{"compound": "In2O3 (Ia-3) with Ti on 6.25% of the In sites (1.9×10²¹ cm⁻³)", "system": "periodic array of neutral dopants, site beside 6 O, at the undoped r2SCAN lattice, site symmetry 2, no spin-orbit coupling", "method": "TASK on r²SCAN geometries", "remark": "the same calculation in HSE06 missed its lab check; another form is close in energy, and other methods may prefer it; the band is ill-defined, so it's taken as rigid; dopant states pin the Fermi level, so the carrier count is an estimate", "Fermi level position above the VBM [eV]": 4.181, "doping-induced increase in optical bandgap [eV]": 1.542}
{"compound": "the gas-phase silylation SnCl4 + SiH2Cl2 → Sn(SiHCl2)Cl3 + HCl", "method": "transition-state theory with Eckart tunneling on PBE0-D3(BJ)//ωB97X-D3(BJ)", "remark": "not checked against measurements", "common logarithm of the high-pressure limiting rate coefficient in cm³ molecule⁻¹ s⁻¹ at 100 °C": -39.9, "common logarithm of the high-pressure limiting rate coefficient in cm³ molecule⁻¹ s⁻¹ at 200 °C": -34.5, "common logarithm of the high-pressure limiting rate coefficient in cm³ molecule⁻¹ s⁻¹ at 300 °C": -30.9, "common logarithm of the high-pressure limiting rate coefficient in cm³ molecule⁻¹ s⁻¹ at 400 °C": -28.4}
{"compound": "reduced-density amorphous InGaZnO4 (ρ = 5.53 g cm⁻³)", "system": "Ga atom (bonded to 4 O; 3.01 Å from the defect) at interstitial H (charge -1; as a hydroxyl; nearest metals Zn at 2.5 Å, Ga at 2.6 Å, In at 2.7 Å, Zn at 2.8 Å and Ga at 3.0 Å)", "method": "r2SCAN", "remark": "such values missed their lab check; a learned potential made the glass; the structure isn't a minimum in HSE06; metals trap two of the electrons, and in HSE06 such forms are almost never as stable as charge +1; includes a lasting rearrangement of the glass; the sign means little, as η is near 1", "NQCC C_Q for Ga-71 [MHz]": -15.8, "electric-field-gradient (EFG) asymmetry η": 0.99}
{"compound": "gas-phase reaction SiF3(NHiPr) → SiHF3 + HN=CMe2", "method": "PBE0-D3(BJ)", "remark": "not checked against measurements", "enthalpy of activation at 298 K (one step) [kJ/mol]": 278.5, "Δ‡S (one step, 298 K, 1 bar) [J/(mol K)]": -13}
{"compound": "the gas-phase dissociative ionization e⁻ + GaF2Cl → GaF2⁺ + Cl + 2 e⁻", "method": "r²SCAN-D4//ωB97X-D3(BJ)", "remark": "not checked against measurements", "Eth (thermochemical, 0 K) [eV]": 13.45}
{"compound": "dissociation of SiH3Cl* into SiH2Cl* and H* on the Si-terminated TiSi(210) surface (lattice parameters b < c < a)", "method": "optB88-vdW//rev-vdW-DF2", "remark": "not checked against measurements", "surface reaction energy ΔE, each adsorbate in its own cell [eV]": -0.01}
{"compound": "amorphous hydrogenated carbon (a-C:H) containing 36 at.% hydrogen (C96H54 model)", "system": "one triplet O2 molecule, at one cell's bottleneck, in a ring of 21 C atoms, centred 1.44 Å from the nearest atom of the undisturbed glass, closest contact O to H 1.94 Å", "method": "rev-vdW-DF2 on r²SCAN+rVV10 geometries", "remark": "not checked against measurements; the glass is a bond-switching model; the search can miss sites where the gas takes an electron or reacts", "energy barrier for permeation from the gas phase to the highest saddle point on the most favourable path through the glass [eV]": 1.01}
{"compound": "alpha-TeO2", "system": "Sn_Te defect", "method": "r2SCAN", "Bader charge on Sn for defect charge state q = 0 [e]": 2.53, "Bader charge on Sn for defect charge state q = -1 [e]": 2.00, "Bader charge on Sn for defect charge state q = -2 [e]": 1.50}
{"compound": "interstitial O in amorphous In-Ga-Zn oxide (In:Ga:Zn = 3:1:1)", "system": "at a site where it rests at charge 0 as a peroxide ion, with O bonded to Ga at 1.97 Å, In at 2.19 Å, and O bonded to Zn at 2.01 Å, In at 2.20 Å", "method": "HSE06 (relaxed in HSE06)", "remark": "a learned potential made the glass; not checked against measurements, and a related check on crystals missed; one site in one model; a lower form of another sort isn't counted", "E_CBM - E(0/-1) [eV]": -0.27, "E_CBM - E(-1/-2) [eV]": 1.11, "E(0/-1) - E_VBM [eV]": 2.34, "E(-1/-2) - E_VBM [eV]": 0.95}
{"compound": "aqueous oxidation of the Si-C bond of Si(OH)3-CH2SiH3 (a cluster model of SiC or SiCO) by H2O2 with F⁻", "system": "3 further explicit waters, etchant at 1 mol/L, its parts already together, multistep oxidation", "method": "ωB97M-V/SMD//B3LYP-D4", "remark": "this method missed its lab check", "ΔGRC relative to isolated reactants (T = 25 °C) [kJ/mol]": 4.2, "Gibbs free energy change for forming the intermediate adduct from the separated reactants at 25 °C [kJ/mol]": 65.5, "Gibbs energy of the second transition state relative to the separated reactants (C-O forms, Si-C breaks, O-O breaks and H transfer, 25 °C) [kJ/mol]": 156.6, "G_rel of the product complex (25 °C, reference: infinitely separated reactants) [kJ/mol]": -305.4}
{"compound": "water-solvated [Cu(C5H7NO4)(H2O)3] complex", "system": "square pyramidal, doublet, ligand bound by 1 amine N and 1 carboxyl O; ligand, in any protonation state: L-glutamate", "method": "B3LYP-D4/C-PCM with no outer waters", "d(O–H) of the most positively charged hydrogen [Å]": 0.971, "ZPVE [kJ/mol]": 538.7, "coordination number of Cu": 5}
{"compound": "non-crystalline In-Zn oxide of metal composition In:Zn = 1:1", "system": "O atom (of a hydroxyl; neighbours Zn at 2.08 Å (which has 4 O), Zn at 2.08 Å (4 O), Zn at 2.23 Å (4 O); H at 0.971 Å; 0.97 Å from the defect) at interstitial H (charge +1; as a hydroxyl; nearest metals Zn at 2.5 Å, Zn at 2.6 Å, Zn at 2.6 Å, Zn at 2.7 Å and Zn at 2.7 Å), 1 eV broadening, energy scale calibrated to ZnO's measured peak", "method": "r²SCAN with a full core hole", "remark": "such values missed their lab check; a learned potential made the glass; the structure isn't a minimum in HSE06; includes a lasting rearrangement of the glass", "O K-edge absorption threshold (taken at a cross-section of 0.25 Mb) [eV]": 533.60, "centroid energy of the O K-edge absorption spectrum between 528 and 548 eV [eV]": 539.20, "photon energy of the 1st of 2 absorption maxima at the oxygen K edge [eV]": 535.4, "energy position of oxygen K-edge XANES peak 2 of 2 [eV]": 543.3}